We ran transition-state theory on RPBE//r²SCAN+rVV10 on the reaction SiH4(g) → SiH3* + H* (dissociative adsorption; SiH3 goes to the Sb atom and H to the Al atom) at two bonded surface atoms (bare Al and bare Sb) on clean (110) surface of AlSb (1.61 nm² surface cell) (remark: r2SCAN+rVV10 missed its lab check on barriers) and found that its base-10 logarithm of the per-site rate (s⁻¹, per free site) of barrier crossing from the gas at 1 Torr and 400 °C is -5.5, its base-10 logarithm of the per-site rate (s⁻¹, per free site) of barrier crossing from the gas at 1 Torr and 550 °C is -3.9 and its base-10 logarithm of the per-site rate (s⁻¹, per free site) of barrier crossing from the gas at 1 Torr and 700 °C is -2.7. We ran transition-state theory on HSE06-D3(BJ)//r²SCAN+rVV10 with a CCSD(T) cluster correction on the reaction SiH4(g) + Cl* → SiH3* + HCl(g) (exchange with a surface group; the two bonds swap partners) at a surface Si atom on Cl-covered Si(111) (1.15 nm² cell) (remark: not checked against measurements; a lower path may exist) and found that its log10 reaction rate (s⁻¹ per free site, from the gas, 1 Torr, 400 °C) is -29.4, its log10 reaction rate (s⁻¹ per free site, from the gas, 1 Torr, 600 °C) is -21.8, its log10 reaction rate (s⁻¹ per free site, from the gas, 1 Torr, 800 °C) is -17.1 and its log10 reaction rate (s⁻¹ per free site, from the gas, 1 Torr, 1000 °C) is -13.8. We ran transition-state theory on r²SCAN+rVV10 on the etch step (*NH)(*O)2SiF + H2O(g) → (*O)2SiF(OH)···*NH2 (H2O adding across the Si-N back bond; NH in place of one of the site's O neighbours) on hydroxylated α-cristobalite SiO2(101) with 4.9 single silanols per nm² (1.63 nm² surface cell) (remark: this method missed its lab check on barriers) and found that its log10 of the rate per empty site in s⁻¹ for gas-phase reactant at 1 Torr crossing the barrier at 25 °C is -12.0, its log10 of the rate per empty site in s⁻¹ for gas-phase reactant at 1 Torr crossing the barrier at 250 °C is -6.2, its log10 of the rate per empty site in s⁻¹ for gas-phase reactant at 1 Torr crossing the barrier at 600 °C is -2.9, its log10 of the kinetic constant in s⁻¹ for the adsorbed molecule passing over the barrier at 25 °C is -12.0, its log10 of the kinetic constant in s⁻¹ for the adsorbed molecule passing over the barrier at 250 °C is -1.8 and its log10 of the kinetic constant in s⁻¹ for the adsorbed molecule passing over the barrier at 600 °C is 3.6. We ran transition-state theory on RPBE//r²SCAN+rVV10 on the etch step CHF3(g) → CHF2 (on 1 P) + F (on 1 In) (CHF3 breaking its C-F bond) on (110)-oriented InP with a clean surface (1.47 nm² surface cell) (remark: not checked against measurements) and found that its log10 of the rate per empty site in s⁻¹ for gas-phase reactant at 1 Torr crossing the barrier at 25 °C is -25.2, its log10 of the rate per empty site in s⁻¹ for gas-phase reactant at 1 Torr crossing the barrier at 250 °C is -13.6 and its log10 of the rate per empty site in s⁻¹ for gas-phase reactant at 1 Torr crossing the barrier at 600 °C is -7.2. We ran transition-state theory on rev-vdW-DF2//r²SCAN+rVV10 on the reaction Ga-N-H* + SiH2Cl2 → Ga-N-SiH2Cl* + HCl (next cycle's ligand exchange; following N-H* + GaMe3 → N-GaMe2* + CH4 and then N-GaMe2* + NH3 → N-GaMe(NH2)* + CH4 and then N-GaMe(NH2)* + NH3 → N-Ga(NH2)2* + CH4; the grafted Ga is bonded to one N and one NH2 of the surface) on β-Si3N4(0001) with respective NH2 and NH surface densities of 6.0 and 6.0 nm⁻² (1.50 nm² supercell) (remark: r2SCAN+rVV10 missed its lab check on barriers; a higher saddle may lie on the way; the products lie above the transition state) and found that its log10 reaction rate (s⁻¹ per free site, from the gas, 1 Torr, 300 °C) is 2.9, its log10 reaction rate (s⁻¹ per free site, from the gas, 1 Torr, 400 °C) is 2.7, its base-10 log of the elementary-step rate constant, in s⁻¹, from the adsorbed initial state at 100 °C is -0.6, its base-10 log of the elementary-step rate constant, in s⁻¹, from the adsorbed initial state at 200 °C is 2.3, its base-10 log of the elementary-step rate constant, in s⁻¹, from the adsorbed initial state at 300 °C is 4.3 and its base-10 log of the elementary-step rate constant, in s⁻¹, from the adsorbed initial state at 400 °C is 5.6. We ran transition-state theory on rev-vdW-DF2//r²SCAN+rVV10 on the etch step (*Si)GeF3 + HF(g) → *SiH + GeF4(g) (HF breaking the last Ge-Si back bond; once the site has reacted with 2 HF) on Si0.5Ge0.5(100)-(2×1), with one H on each dimer atom (at the Ge that starts bonded to F at 1.73, F at 1.75, F at 1.75 and Si at 2.39 Å, whose 2.39 Å bond breaks, 1.22 nm² cell) (remark: r2SCAN+rVV10 missed its lab check on barriers; one random arrangement of the alloy) and found that its log10 reaction rate (s⁻¹ per free site, from gas, 1 Torr, 25 °C) is -23.4, its log10 reaction rate (s⁻¹ per free site, from gas, 1 Torr, 250 °C) is -12.2, its log10 reaction rate (s⁻¹ per free site, from gas, 1 Torr, 600 °C) is -6.1, its log base 10 of the per-second reaction rate constant of the adsorbed species at 25 °C is -20.0, its log base 10 of the per-second reaction rate constant of the adsorbed species at 250 °C is -6.2 and its log base 10 of the per-second reaction rate constant of the adsorbed species at 600 °C is 1.2. We ran transition-state theory on RPBE//r²SCAN+rVV10 on the etch step NF3(g) → 2 F (each on 1 Ti) + NF (on 1 O), with the surface's Ti-O parted (NF3 breaking its N-F bond) on TiO2 (rutile, P4₂/mnm, clean (110) surface) (1.15 nm² surface cell) (remark: not checked against measurements; sensitive to the slab's thickness) and found that its log10 of the rate per empty site in s⁻¹ for gas-phase reactant at 1 Torr crossing the barrier at 25 °C is -15.0, its log10 of the rate per empty site in s⁻¹ for gas-phase reactant at 1 Torr crossing the barrier at 250 °C is -7.8 and its log10 of the rate per empty site in s⁻¹ for gas-phase reactant at 1 Torr crossing the barrier at 600 °C is -3.8. When the reaction SnCl4(g) + H* → SnCl3* + HCl(g) (exchange with a surface group; the two bonds swap partners) at a surface Sn atom next to Ge on Ge(001)-(2×1):H (2.56 nm² surface cell) is calculated with transition-state theory on HSE06-D3(BJ)//r²SCAN+rVV10 (remark: not checked against measurements), the base-10 logarithm of the per-site rate (s⁻¹, per free site) of barrier crossing from the gas at 1 Torr and 300 °C is -3.2, the base-10 logarithm of the per-site rate (s⁻¹, per free site) of barrier crossing from the gas at 1 Torr and 400 °C is -2.3, the base-10 logarithm of the per-site rate (s⁻¹, per free site) of barrier crossing from the gas at 1 Torr and 500 °C is -1.7, the log10[k(300 °C)/s⁻¹], starting from the adsorbed state is 3.2, the log10[k(400 °C)/s⁻¹], starting from the adsorbed state is 4.7 and the log10[k(500 °C)/s⁻¹], starting from the adsorbed state is 5.8. When the etch step (*Ge)2(*GeF)GeF + MeOH(g) → (*Ge)2(*GeF)Ge(OCH3) + HF(g) (MeOH replacing F) on Ge(100)-(2×1), with one F on each dimer atom (1.28 nm² cell) is calculated with transition-state theory on r²SCAN+rVV10 (remark: this method missed its lab check on barriers; the products lie above the transition state), the log10 reaction rate (s⁻¹ per free site, from gas, 1 Torr, 250 °C) is 4.5, the log10 reaction rate (s⁻¹ per free site, from gas, 1 Torr, 600 °C) is 3.3, the log base 10 of the per-second reaction rate constant of the adsorbed species at 25 °C is 5.5, the log base 10 of the per-second reaction rate constant of the adsorbed species at 250 °C is 8.3 and the log base 10 of the per-second reaction rate constant of the adsorbed species at 600 °C is 9.8. We ran transition-state theory on r²SCAN+rVV10 on the reaction O-Ti(OiPr)3* + H2O → O-Ti(OH)(OiPr)2* + iPrOH (co-reactant's ligand exchange; following O-H* + Ti(OiPr)4 → O-Ti(OiPr)3* + iPrOH; the grafted Ti is bonded to two O and one OH of the surface) on amorphous Ta2O5 with 4.7 OH per nm² (1.27 nm² cell) (remark: this method missed its lab check on barriers; one patch of a glass that a learned potential made; the barrier may be largely the molecule's release from another site; the products lie above the transition state) and found that its base-10 logarithm of the per-site rate (s⁻¹, per free site) of barrier crossing from the gas at 1 Torr and 100 °C is 0.0, its base-10 logarithm of the per-site rate (s⁻¹, per free site) of barrier crossing from the gas at 1 Torr and 200 °C is 0.4, its base-10 logarithm of the per-site rate (s⁻¹, per free site) of barrier crossing from the gas at 1 Torr and 300 °C is 0.7, its base-10 logarithm of the per-site rate (s⁻¹, per free site) of barrier crossing from the gas at 1 Torr and 400 °C is 0.9, its log10[k(100 °C)/s⁻¹], starting from the adsorbed state is 1.8 and its log10[k(200 °C)/s⁻¹], starting from the adsorbed state is 4.0. We ran transition-state theory on rev-vdW-DF2//r²SCAN+rVV10 on the reaction O-H* + Si2Cl6 → O-Si(SiCl3)Cl2* + HCl (first ligand exchange; SiCl3 = trichlorosilyl) on hydroxylated Al2O3(0001) of the α phase, with 5.1 terminal and 5.1 bridging OH groups per nm² (1.37 nm² supercell) (remark: r2SCAN+rVV10 missed its lab check on barriers; a higher saddle may lie on the way) and found that its log10 reaction rate (s⁻¹ per free site, from the gas, 1 Torr, 100 °C) is 2.5, its log10 reaction rate (s⁻¹ per free site, from the gas, 1 Torr, 200 °C) is 1.8, its log10 reaction rate (s⁻¹ per free site, from the gas, 1 Torr, 300 °C) is 1.3, its log10 reaction rate (s⁻¹ per free site, from the gas, 1 Torr, 400 °C) is 1.0, its base-10 log of the elementary-step rate constant, in s⁻¹, from the adsorbed initial state at 100 °C is 9.9 and its base-10 log of the elementary-step rate constant, in s⁻¹, from the adsorbed initial state at 200 °C is 10.3. When the etch step CH3F(g) → CH3 (near the surface, with no covalent bond to it) + F (on 2 Mo) (CH3F breaking its C-F bond) on monolayer MoS2 with one in 16 top-layer S atoms missing (1.40 nm² surface cell) is calculated with transition-state theory on rev-vdW-DF2//r²SCAN+rVV10 (remark: not checked against measurements; its electronic state is in doubt), the log10 reaction rate (s⁻¹ per free site, from gas, 1 Torr, 25 °C) is -8.2, the log10 reaction rate (s⁻¹ per free site, from gas, 1 Torr, 250 °C) is -3.3, the log10 reaction rate (s⁻¹ per free site, from gas, 1 Torr, 600 °C) is -0.4, the log base 10 of the per-second reaction rate constant of the adsorbed species at 25 °C is -2.4 and the log base 10 of the per-second reaction rate constant of the adsorbed species at 250 °C is 3.6. When the ligand transfer F* + AlCl(CH3)2 → CH3* + AlFCl(CH3), which hands CH3 to a top Sn atom (originally bonded to 6 F) on SnF4(001) (1.65 nm² cell) is calculated with transition-state theory on r²SCAN+rVV10 (remark: this method missed its lab check on barriers; a higher saddle may lie on the way; the barrier may be largely the molecule's release from another site), the log10 of the rate per empty site in s⁻¹ for gas-phase reactant at 1 Torr crossing the barrier at 150 °C is 1.9, the log10 of the rate per empty site in s⁻¹ for gas-phase reactant at 1 Torr crossing the barrier at 250 °C is 1.3, the log10 of the rate per empty site in s⁻¹ for gas-phase reactant at 1 Torr crossing the barrier at 350 °C is 0.9, the log10 of the kinetic constant in s⁻¹ for the adsorbed molecule passing over the barrier at 150 °C is 4.8, the log10 of the kinetic constant in s⁻¹ for the adsorbed molecule passing over the barrier at 250 °C is 6.1 and the log10 of the kinetic constant in s⁻¹ for the adsorbed molecule passing over the barrier at 350 °C is 6.9. When the etch step *Zn + *SH + HBr(g) → *Zn-Br + H2S(g) (HBr turning SH into H2S; once the site has reacted with 1 HBr) on bare zinc-blende ZnS(110) (1.22 nm² cell) is calculated with transition-state theory on RPBE//r²SCAN+rVV10 (remark: not checked against measurements; a higher saddle may lie on the way; a lower path may exist; the barrier may be largely the molecule's release from another site; the saddle may be that of another motion), the log10 of the rate per empty site in s⁻¹ for gas-phase reactant at 1 Torr crossing the barrier at 25 °C is -8.7, the log10 of the rate per empty site in s⁻¹ for gas-phase reactant at 1 Torr crossing the barrier at 250 °C is -3.6, the log10 of the rate per empty site in s⁻¹ for gas-phase reactant at 1 Torr crossing the barrier at 600 °C is -0.8 and the log10 of the kinetic constant in s⁻¹ for the adsorbed molecule passing over the barrier at 25 °C is 0.1. We ran transition-state theory on HSE06-D3(BJ)//r²SCAN+rVV10 on the reaction O-H* + SiH2Me2 → O-SiHMe2* + H2 (first ligand exchange) on hydroxylated monoclinic HfO2(-111) surface bearing 2.3 terminal OH and 2.3 bridging OH per nm² (1.31 nm² supercell) (remark: r2SCAN+rVV10 missed its lab check on barriers; a higher saddle may lie on the way; other bonds change too) and found that its log10 reaction rate (s⁻¹ per free site, from the gas, 1 Torr, 100 °C) is 0.9, its log10 reaction rate (s⁻¹ per free site, from the gas, 1 Torr, 200 °C) is 0.9, its log10 reaction rate (s⁻¹ per free site, from the gas, 1 Torr, 300 °C) is 0.9, its log10 reaction rate (s⁻¹ per free site, from the gas, 1 Torr, 400 °C) is 1.0, its base-10 log of the elementary-step rate constant, in s⁻¹, from the adsorbed initial state at 100 °C is 2.0 and its base-10 log of the elementary-step rate constant, in s⁻¹, from the adsorbed initial state at 200 °C is 4.3. We ran transition-state theory on HSE06-D3(BJ)//r²SCAN+rVV10 on the reaction OH* + MeOH → OMe* + H2O (surface group's replacement) on amorphous InGaZnO4 with 6.9 OH per nm² (1.16 nm² cell) (remark: not checked against measurements; one patch of a glass that a learned potential made; the barrier may be largely the molecule's release from another site; the products lie above the transition state) and found that its log10 reaction rate (s⁻¹ per free site, from the gas, 1 Torr, 100 °C) is 1.7, its log10 reaction rate (s⁻¹ per free site, from the gas, 1 Torr, 200 °C) is 1.3, its log10 reaction rate (s⁻¹ per free site, from the gas, 1 Torr, 300 °C) is 1.1, its log10 reaction rate (s⁻¹ per free site, from the gas, 1 Torr, 400 °C) is 0.9, its base-10 log of the elementary-step rate constant, in s⁻¹, from the adsorbed initial state at 100 °C is 2.0 and its base-10 log of the elementary-step rate constant, in s⁻¹, from the adsorbed initial state at 200 °C is 4.0.